DFT results

r²SCAN run on TiTa2V2B6 (Cmmm, No. 65) finished: g(EF) = 0.24 per eV per atom
r²SCAN run on Hf3Zr7Ga3Sb3 (P-62m, No. 189) finished: g(EF) = 0.47 per eV per atom
r2SCAN+rVV10 run on AgTiTe3 (P21/m, No. 11) finished: g(EF) = 0.35 per eV per atom
r²SCAN run on La2NiRu2 (Immm, No. 71) finished: g(EF) = 0.70 per eV per atom
r²SCAN run on V3ZnN (Cmcm, No. 63) finished: g(EF) = 0.40 per eV per atom
r²SCAN run on NbMo2 (Fmmm) finished: g(EF) = 0.52 per eV per atom
r2SCAN+rVV10 run on Ba2PdBi6 (P-3m1, No. 164) finished: g(EF) = 0.76 per eV per atom
r²SCAN run on CeAu2In4 (Pnma) finished: g(EF) = 0.34 per eV per atom
r²SCAN run on ScNiB4 (I4/mmm, No. 139) finished: g(EF) = 0.27 per eV per atom
r²SCAN run on Ti3Al (Pm-3n, No. 223) finished: g(EF) = 0.88 per eV per atom
r²SCAN run on Y2ScRhAl3Ge2 (Amm2, No. 38) finished: g(EF) = 0.28 per eV per atom
r2SCAN+U run on Cs3LiPu2Br9 (P-3m1, No. 164) finished: g(EF) = 0.44 per eV per atom
r²SCAN run on La2Ni3PdGa2 (P3m1, No. 156) finished: g(EF) = 0.64 per eV per atom
r²SCAN run on La8CoIrPd2 (P2/m, No. 10) finished: g(EF) = 0.78 per eV per atom
r²SCAN run on La2Rh2Si (C2/c) finished: g(EF) = 0.65 per eV per atom
r²SCAN run on CaSc2Co9 (R-3m, No. 166) finished: g(EF) = 0.84 per eV per atom
r²SCAN run on IrPt3 (R-3m, No. 166) finished: g(EF) = 1.51 per eV per atom
r²SCAN run on TiAuSi (Pnma) finished: g(EF) = 0.61 per eV per atom
r²SCAN run on La2NiIrB2N2 (P-4m2, No. 115) finished: g(EF) = 0.26 per eV per atom
r²SCAN run on V4Al2CN (P-3m1, No. 164) finished: g(EF) = 0.56 per eV per atom
r²SCAN run on CaPtGaSn (Cmc21) finished: g(EF) = 0.27 per eV per atom
r²SCAN run on Ba5Si2Te (I4/mcm) finished: g(EF) = 0.64 per eV per atom
r²SCAN run on Y10In3Bi3 (P-62m) finished: g(EF) = 0.42 per eV per atom
r²SCAN run on Ca3IrIn3Ge2 (P-62m, No. 189) finished: g(EF) = 0.66 per eV per atom
r²SCAN run on Sc2NiPdC (P4/mmm, No. 123) finished: g(EF) = 0.43 per eV per atom
r²SCAN run on Zn2InAs2 (P-3m1, No. 164) finished: g(EF) = 0.23 per eV per atom
r²SCAN run on CoNi2Sn4 (R-3m, No. 166) finished: g(EF) = 0.42 per eV per atom
r²SCAN run on Ni4CuZn7 (P-1) finished: g(EF) = 0.41 per eV per atom
r²SCAN run on ScRhGaAl4 (P4/mmm, No. 123) finished: g(EF) = 0.28 per eV per atom
r²SCAN run on ZrNb2N (P4/nmm, No. 129) finished: g(EF) = 0.52 per eV per atom
r²SCAN run on FeNi14Sb (P4/mmm, No. 123) finished: g(EF) = 1.21 per eV per atom
r²SCAN run on CrMn3Ni12 (P4/mmm) finished: g(EF) = 0.58 per eV per atom